Crystal; System; Theory; Remark; Impurity segregation energy with respect to a substitutional lattice site in bulk RuAl (negative if bound) [eV]
RuAl (CsCl prototype), Σ5 (310)[001] symmetric tilt GB, Cl on Ru site; Ru-site substitution, d = 1.2 Å from the GB plane, GB area per solute 0.84 nm²; DFT (r2SCAN); not checked against measurements; -0.21